At the PET-OMAD-S (machine-learned potential) level, cubic LiNbOsSn (space group No. 216) shows a G_VRH of 63.29 GPa, a Hill Young's modulus EH of 168.6 GPa, a C11 of 218.9 GPa, a C12 of 141.3 GPa, a C44 of 87.84 GPa and a Voigt-Reuss-Hill Poisson ratio ν_VRH of 0.332. At the PET-OMAD-S (machine-learned potential) level, LaAg5S4 (space group C2/m) shows a G_VRH of 11.89 GPa, a Hill Young's modulus EH of 33.47 GPa, a Voigt-Reuss-Hill Poisson ratio ν_VRH of 0.407, a longitudinal sound velocity vl (polycrystalline) of 3.456 km s⁻¹, a vt (polycrystal) of 1.366 km s⁻¹ and a Debye characteristic temperature from elastic data of 167.0 K. According to PET-OMAD-S (machine-learned potential), orthorhombic Cu2SnS2Te (space group No. 44) has a G_VRH of 23.75 GPa, a Hill Young's modulus EH of 63.52 GPa, a Voigt-Reuss-Hill Poisson ratio ν_VRH of 0.337, a longitudinal sound velocity vl (polycrystalline) of 4.183 km s⁻¹, a vt (polycrystal) of 2.074 km s⁻¹ and a Debye characteristic temperature from elastic data of 247.6 K. At the MACE-MPA-0 (machine-learned potential) level, trigonal TaNb2TiCo8 (space group No. 156) shows a G_VRH of 64.20 GPa, a Hill Young's modulus EH of 174.1 GPa, a C11 of 313.8 GPa, a C12 of 164.1 GPa, a C13 of 147.8 GPa and a C33 of 277.3 GPa. According to GFN1-xTB (tight binding), In5GaP6 (space group P3m1) has a G_VRH of 27.07 GPa, a Hill Young's modulus EH of 71.79 GPa, a C11 of 105.1 GPa, a C12 of 51.17 GPa, a C13 of 43.56 GPa and a C33 of 134.4 GPa. At the MACE-MPA-0 (machine-learned potential) level, orthorhombic Sc2IrAgAl4 (space group No. 38) shows a G_VRH of 47.71 GPa, a Hill Young's modulus EH of 124.5 GPa, a Voigt-Reuss-Hill Poisson ratio ν_VRH of 0.304, a longitudinal sound velocity vl (polycrystalline) of 5.376 km s⁻¹, a vt (polycrystal) of 2.850 km s⁻¹ and a Debye characteristic temperature from elastic data of 364.6 K. According to PET-OMat-S (machine-learned potential), rhombohedral Ca2Rh3Pt (space group No. 166) has a G_VRH of 59.18 GPa, a Hill Young's modulus EH of 153.9 GPa, a C11 of 205.5 GPa, a C12 of 90.11 GPa, a C13 of 85.79 GPa and a C33 of 222.0 GPa. At the PET-OMat-S (machine-learned potential) level, TaTi3C2Ge2 (space group Pmm2) shows a G_VRH of 59.29 GPa, a Hill Young's modulus EH of 156.2 GPa, a Voigt-Reuss-Hill Poisson ratio ν_VRH of 0.317, a longitudinal sound velocity vl (polycrystalline) of 5.582 km s⁻¹, a vt (polycrystal) of 2.889 km s⁻¹ and a Debye characteristic temperature from elastic data of 395.5 K. According to rev-vdW-DF2, monoclinic Cu2N2C2SO (space group No. 6) has a G_VRH of 5.09 GPa, a Hill Young's modulus EH of 13.61 GPa, a Voigt-Reuss-Hill Poisson ratio ν_VRH of 0.336, a longitudinal sound velocity vl (polycrystalline) of 2.617 km s⁻¹ and a vt (polycrystal) of 1.300 km s⁻¹. At the MACE-MPA-0 (machine-learned potential) level, trigonal Hf2LiNi3Al2 (space group No. 156) shows a G_VRH of 61.08 GPa, a Hill Young's modulus EH of 157.3 GPa, a C11 of 214.0 GPa, a C12 of 81.72 GPa, a C13 of 78.45 GPa and a C33 of 205.5 GPa. At the SevenNet-l3i5 (machine-learned potential) level, triclinic Ag2CuPO4 (space group No. 1) shows a G_VRH of 14.96 GPa, a Hill Young's modulus EH of 41.67 GPa, a Voigt-Reuss-Hill Poisson ratio ν_VRH of 0.392, a longitudinal sound velocity vl (polycrystalline) of 3.817 km s⁻¹, a vt (polycrystal) of 1.607 km s⁻¹ and a Debye characteristic temperature from elastic data of 227.7 K. According to PET-OMat-S (machine-learned potential), hexagonal KBaSb (space group No. 189) has a G_VRH of 12.20 GPa, a Hill Young's modulus EH of 30.80 GPa, a C11 of 36.15 GPa, a C12 of 15.32 GPa, a C13 of 12.85 GPa and a C33 of 40.24 GPa. At the PBEsol+D3(BJ) level, rock-salt sodium hydride shows a G_VRH of 23.83 GPa, a Hill Young's modulus EH of 55.58 GPa, a C11 of 59.86 GPa, a C12 of 11.70 GPa and a C44 of 23.66 GPa. According to MACE-MPA-0 (machine-learned potential), tetragonal Ti2Cr (space group No. 139) has a G_VRH of 35.75 GPa, a Hill Young's modulus EH of 95.92 GPa, a C11 of 177.7 GPa, a C12 of 62.70 GPa, a C13 of 61.44 GPa and a C33 of 180.9 GPa. At the EAM (force field) level, CoAu2Ni2 (space group I4mm) shows a G_VRH of 36.23 GPa, a Hill Young's modulus EH of 100.5 GPa, a C11 of 200.9 GPa, a C12 of 114.0 GPa, a C13 of 141.2 GPa and a C33 of 146.8 GPa. At the PET-OMat-S (machine-learned potential) level, Pt2Ni3TiAl6 (space group Amm2) shows a G_VRH of 41.94 GPa, a Hill Young's modulus EH of 115.0 GPa, a Voigt-Reuss-Hill Poisson ratio ν_VRH of 0.371, a longitudinal sound velocity vl (polycrystalline) of 5.114 km s⁻¹, a vt (polycrystal) of 2.314 km s⁻¹ and a Debye characteristic temperature from elastic data of 324.6 K.